Simulation summary

Q: What does HSE06 give for O interstitial near the SiO2/Si3N4 interface (amorphous Si3N4 layer, 0.5 Å away from interface 1, bonded to 2 silicon atom(s) when the charge is +1 and 2 when it is -2) (remark: one site in one model; the defect moves or rebonds away from this site; its depth differs with its charge; this method missed its lab check; includes rebonding)?
A: The vertical transition level relative to the a-Si3N4 valence band maximum, q = -1 → -2 is 4.16 eV, the lattice relaxation energy following the vertical -1 → -2 transition is 2.32 eV, the vertical transition level relative to the a-Si3N4 valence band maximum, q = -2 → -1 is 0.23 eV, the lattice relaxation energy following the vertical -2 → -1 transition is 1.61 eV and the mass-weighted distortion ΔQ (-1/-2) is 6.4 amu^½ Å.

Q: What does HSE06 give for an N vacancy near the interface of amorphous Al2O3 on amorphous Si3N4 (0.2 Å into the amorphous Si3N4 from interface 2, at a site bonded to 2 Al + 2 Si) (remark: one site in one model; a metastable level; the defect moves or rebonds away from this site; includes a wider rearrangement of the stack; not converged with the cell's size; this method missed its lab check; includes rebonding)?
A: The vertical transition level relative to the a-Si3N4 valence band maximum, q = +2 → +3 is -0.13 eV, the lattice relaxation energy following the vertical +2 → +3 transition is 3.15 eV and the mass-weighted distortion ΔQ (+3/+2) is 16.1 amu^½ Å.